Simulation summary

DFT-r2SCAN run on VPd2Cu, (110) surface slab, ~8 Å thick, outermost Cu replaced by Ni (remark: doubtful) finished: density of states within about 0.2 eV of the Fermi level = 0.804 states/eV per atom, spin polarisation near the Fermi level = -4.45 %, largest spin moment on one atom = 2.204 μB
DFT-PBEsol run on (110) CaMgYZn surface (No. 216), 10.4 Å thin film finished: density of states within about 0.2 eV of the Fermi level = 0.849 states/eV per atom
HSE12s run on (110) Ni7Zn3 surface (No. 12), 10.3 Å thin film finished: density of states within about 0.2 eV of the Fermi level = 0.229 states/eV per atom, spin polarisation near the Fermi level = 15.63 %, largest spin moment on one atom = 1.020 μB
LDA (VWN) run on Ti2Sn, (10-10) film, about 8 Å thick, with Ga for the outermost Sn finished: density of states within about 0.2 eV of the Fermi level = 1.380 states/eV per atom, largest spin moment on one atom = 0.000 μB
DFT-HSE06 run on FeCo4Pt (P6/mmm), (10-10) surface, 13.8 Å film (remark: doubtful: the cells may be in different spin or electronic states, so their differences needn't come from the stated change) finished: density of states within about 0.2 eV of the Fermi level = 0.314 states/eV per atom, spin polarisation near the Fermi level = -29.41 %, largest spin moment on one atom = 3.320 μB
DFT-r2SCAN run on (10-10) ZrAgAl surface (No. 189), 17.6 Å thin film finished: density of states within about 0.2 eV of the Fermi level = 0.659 states/eV per atom
DFT-HSE06 run on Au3Cu2In (Cmmm), (010) surface, 19.4 Å film finished: density of states within about 0.2 eV of the Fermi level = 0.252 states/eV per atom
DFT-r2SCAN run on (110) PtAu4Ag4 surface (No. 139), 12.1 Å thin film finished: density of states within about 0.2 eV of the Fermi level = 0.228 states/eV per atom
r2SCAN+rVV10 run on RuRh3 (No. 139) finished: density of states within about 0.2 eV of the Fermi level = 1.189 states/eV per atom, mean Fermi velocity = 5.016 10⁵ m/s
DFT-HSE06 run on (100) B19′ NiTi surface, 11.3 Å thin film finished: density of states within about 0.2 eV of the Fermi level = 0.423 states/eV per atom
SCAN+rVV10 run on Sc2ZrIn (I-4m2) finished: density of states within about 0.2 eV of the Fermi level = 1.237 states/eV per atom, mean Fermi velocity = 1.856 10⁵ m/s
MS1 run on (100) Ca2AgIn surface (No. 51), 10.5 Å thin film (remark: doubtful) finished: density of states within about 0.2 eV of the Fermi level = 0.682 states/eV per atom
vdW-DF3-opt2 run on (10-10) Sc3AgAl3Ge2 surface (No. 189), 17.5 Å thin film finished: density of states within about 0.2 eV of the Fermi level = 0.525 states/eV per atom
DFT-HSE06 run on (100) MgPd8 surface (No. 139), 8.2 Å thin film finished: density of states within about 0.2 eV of the Fermi level = 0.772 states/eV per atom
HLE17 run on (11-20) PtAuBi2 surface (No. 166), 6.0 Å thin film finished: density of states within about 0.2 eV of the Fermi level = 0.562 states/eV per atom
SOGGA run on (110) Y3Ag2Al surface (No. 123), 10.1 Å thin film finished: density of states within about 0.2 eV of the Fermi level = 0.945 states/eV per atom
DFT-HSE06 run on (100) In2BiO5 surface (No. 15), 10.3 Å thin film (remark: doubtful: the cell's symmetry or starting geometry may have kept it from a lower structure) finished: density of states within about 0.2 eV of the Fermi level = 0.219 states/eV per atom
TM run on (11-20) BaPdCuGa surface (No. 160), 8.7 Å thin film finished: density of states within about 0.2 eV of the Fermi level = 0.684 states/eV per atom
r2SCAN+rVV10 run on (110) Rh3Pt surface (No. 123), 7.6 Å thin film finished: density of states within about 0.2 eV of the Fermi level = 1.702 states/eV per atom
N12 run on PdNi2Si4 (R-3m), (10-11) surface, 12.6 Å film finished: density of states within about 0.2 eV of the Fermi level = 0.385 states/eV per atom
DFT-r2SCAN run on ScRu3Sn2 (P-3m1), (10-10) surface, 11.7 Å film finished: density of states within about 0.2 eV of the Fermi level = 0.532 states/eV per atom
TM run on SrInP (P4/nmm), (100) surface, 6.4 Å film finished: density of states within about 0.2 eV of the Fermi level = 0.353 states/eV per atom
DFT-r2SCAN run on FeIr2Rh (I-4m2) finished: density of states within about 0.2 eV of the Fermi level = 0.712 states/eV per atom, mean Fermi velocity = 3.972 10⁵ m/s, spin polarisation near the Fermi level = 5.57 %, largest spin moment on one atom = 3.225 μB
DFT-r2SCAN run on CaMgBi, (100) surface slab, ~9 Å thick, indexed on the ordered crystal's axes, outermost Ca replaced by Ba finished: density of states within about 0.2 eV of the Fermi level = 0.442 states/eV per atom
DFT-PBEsol run on PdZrSb2 (No. 129) finished: density of states within about 0.2 eV of the Fermi level = 0.404 states/eV per atom, shear modulus (Hill average) = 42.50 GPa, Young's modulus (Hill average) = 113.1 GPa, elastic constant C11 = 156.1 GPa, elastic constant C12 = 92.13 GPa, elastic constant C13 = 90.42 GPa
DFT (LDA) run on (10-10) In2Sn7 surface (No. 162), 4.9 Å thin film (remark: doubtful: the cells may differ in a second way, such as a distortion that only some of them made, so their differences needn't come from the stated change) finished: density of states within about 0.2 eV of the Fermi level = 0.581 states/eV per atom
DFT (LDA) run on (100) WCo2Ni surface (No. 119), 7.1 Å thin film finished: density of states within about 0.2 eV of the Fermi level = 1.369 states/eV per atom, spin polarisation near the Fermi level = -26.61 %, largest spin moment on one atom = 1.443 μB
DFT-PBEsol run on (111) L12 YTl3 surface, 8.1 Å thin film (remark: doubtful) finished: density of states within about 0.2 eV of the Fermi level = 0.677 states/eV per atom
DFT (LDA) run on YRhBi2 (P4/nmm), (100) surface, 4.5 Å film finished: density of states within about 0.2 eV of the Fermi level = 0.349 states/eV per atom
BLYP run on LaCuCoP2 (No. 119) finished: density of states within about 0.2 eV of the Fermi level = 0.618 states/eV per atom
DFT-HSE06 run on Mn5Ni (No. 189) finished: density of states within about 0.2 eV of the Fermi level = 0.827 states/eV per atom
MVS run on YHf2N3 (No. 164) finished: density of states within about 0.2 eV of the Fermi level = 0.233 states/eV per atom